Simulation summary

Sb2Te3 (Pnma), +2.4% uniaxial strain along [001], other dimensions held | optB88-vdW | calculated minimum direct band gap 0.488 eV